Simulation summary

Task: estimate the r2SCAN+rVV10 result for an O atom (in C3H9HfO3; bonded to C and Hf; one of 3 alike) of the adsorbed product of the step N-H* + Hf(OMe)4 → N-Hf(OMe)3* + MeOH on (0001) surface of β-Si$_{3}$N$_{4}$ with NH$_{2}$ and NH coverages of 6.0 and 6.0 nm⁻² (at a coverage of 0.67/nm²) (remark: the product may have lower forms).
Answer: bond length d(O-C) 1.39 Å, bond length d(O-Hf) 2.04 Å and height relative to the topmost heavy atom of the surface before adsorption 1.8 Å

Task: estimate the a collision-limit estimate on r2SCAN-D4//PBE0-D3(BJ) result for the gas-phase reaction WF5(NEtMe) → WF5 + NEtMe (remark: not checked against measurements).
Answer: log10(k∞,max/s⁻¹) at 200 °C -14.2, log10(k∞,max/s⁻¹) at 300 °C -8.2 and log10(k∞,max/s⁻¹) at 400 °C -4.0